DFT results

At the r2SCAN on r2SCAN+rVV10 geometries level, a surface O atom (bonded to Si, and to N of the adsorbate; 0.4 Å below the adsorbate-free surface's top heavy atom) beside reacted NH (turned into NH2 (with H from the slab, on O)) on non-crystalline SiO$_{2}$ carrying 4.1 OH per nm² of surface (adsorbate coverage of 0.69 per nm²) (remark: one small patch, and a learned potential made the glass; the surface is metastable, as it has a lower form; other products may be lower) shows a ground-state Bader charge of O of -1.01 e and a Bader charge on O in the core-hole state, including the charge of the hole of -0.55 e.
According to r2SCAN on r2SCAN+rVV10 geometries, an O atom (bonded to H and C; donating an H bond to O) of intact adsorbed acetic acid on non-crystalline InGaZnO$_{4}$ carrying 6.9 OH per nm² of surface (adsorbate coverage of 0.86 per nm²) (remark: one small patch, and a learned potential made the glass; the surface is metastable, as it has a lower form) has a ground-state Bader charge of O of -1.25 e, a Bader charge on O in the core-hole state, including the charge of the hole of -0.72 e and a Bader electrons gained by the adsorbate upon core-hole creation (overestimates the charge transfer) of 0.20.
At the DFT-r2SCAN level, an arsenic-for-hafnium substitution (As$_{\mathrm{Hf}}$) in m-hafnium(IV) oxide (charge +1, atom: O with 3 Hf at 2.04 to 2.09 Å, 2.9 Å from the defect) shows a ground-state Bader charge of O of -1.28 e and a defect-induced change in the Bader charge on oxygen of 0.07 e.